Relaxed structures from a DFT study of interstitial Fe in Ga7AlAs8 (F-43m)

They can include metastable forms and reference structures, such as a clean host or a free molecule. Learned potentials proposed many of the starting structures, and made any amorphous part.

A periodic cell (Al4As32FeGa28, charge +1, atomic moments summing to 2.9 μB), relaxed in r2SCAN:
65
Lattice="0 11.3396 0 -11.3396 0 0 0 0 11.3396" pbc="T T T"
Al -5.686 0.006 0.002
Ga -0.014 0.015 0.033
Ga -2.848 2.848 0.001
Ga -5.685 5.685 0.007
Ga -8.516 8.517 0.028
As -1.431 1.441 1.427
As -7.081 1.479 1.384
As -9.939 4.282 1.433
As -4.273 4.258 1.419
As -1.52 7.04 1.356
As -7.094 7.104 1.428
As -4.267 9.952 1.436
As -9.954 9.919 1.474
Ga -2.837 0.028 2.84
Ga -8.435 0.111 2.83
Ga -0.027 2.865 2.833
Ga -8.508 5.692 2.838
Ga -0.137 8.388 2.755
Ga -5.665 8.507 2.834
Ga -5.676 2.857 2.853
Ga -2.885 5.664 2.862
Fe -9.97 9.944 4.149
As -9.959 7.106 4.249
As -1.409 9.927 4.249
As -4.269 1.425 4.265
As -9.953 1.456 4.272
As -7.111 4.266 4.26
As -1.433 4.274 4.266
As -4.268 7.105 4.277
As -7.065 9.948 4.253
Ga -5.676 0.03 5.707
Al -0.048 0.066 5.729
Ga -8.51 2.855 5.698
Ga -2.869 2.87 5.672
Al -5.695 5.682 5.673
Ga -0.024 5.683 5.695
Ga -8.482 8.517 5.714
Ga -2.839 8.515 5.692
As -7.095 1.443 7.109
As -1.471 1.458 7.108
As -9.94 4.267 7.104
As -4.277 4.282 7.095
As -7.107 7.087 7.106
As -1.433 7.1 7.106
As -4.258 9.94 7.104
As -9.952 9.952 7.109
Ga -8.506 0.028 8.519
Ga -2.852 0.017 8.53
Ga -0.017 2.845 8.515
Ga -5.673 2.858 8.519
Ga -8.534 5.686 8.527
Ga -2.856 5.684 8.513
Ga -5.694 8.527 8.507
Ga -0.022 8.509 8.525
As -9.944 1.422 9.936
As -4.275 1.429 9.941
As -7.101 4.274 9.928
As -1.438 4.262 9.919
As -9.945 7.108 9.949
As -4.286 7.103 9.919
As -7.111 9.935 9.935
As -1.424 9.942 9.94
Ga -8.545 2.878 11.331
Al -0.018 5.664 11.33
Ga -2.89 8.548 11.321
